Crystal & Space group & Case & Method & Result \\
\hline
CoLiAs & #129 & - & PBE & lattice parameter a 3.750 Å; cell length c 6.149 Å; calculated density 5.409 g cm⁻³; mean nearest-neighbour (NN) spacing 2.468 Å \\
Al8Te2Se5S & - & sheet & HSE06@PBE & calculated E$_g$ (direct) 2.471 eV \\
Pt$_2$GeSi & #11 & - & PET-OMat-S (machine-learned potential) & average volume per atom 16.1 A^3/atom \\
Pb$_2$OBr$_2$ & #65 & - & PBE & average volume per atom 27.3 A^3/atom \\